DFT results

Compound & Functional & Remark & Result \\
\hline
CH3CH2C(C)O adsorbed on Mo(321) & RPBE//rev-vdW-DF2 & the same calculation in rev-vdW-DF2 missed its lab check & formation energy referenced to gas-phase CH$_4$, H$_2$O and H$_2$ 3.19 eV \\
Ta((CH3)3CN)(N(CH3)2) adsorbed on N-terminated ε-TaN(10-11) & RPBE//rev-vdW-DF2 & the same calculation in rev-vdW-DF2 missed its lab check & energy of formation from Ta(s), CH$_4$(g), NH$_3$(g) and H$_2$(g) 4.56 eV \\